First-principles data

crystal  space group  functional  remark  formation energy [eV atom⁻¹]  experiment
tetragonal lead(II,IV) oxide  -  SevenNet-l3i5 (machine-learned potential)  -  -1.05  formation enthalpy = -734.7 kJ/mol, or -1.088 eV/atom (tetragonal, 298 K)
zirconium rhodium antimonide ZrRh8Sb2  Immm  r²SCAN+SOC  doubtful: it includes the strain energy of another functional's geometry  -0.41  -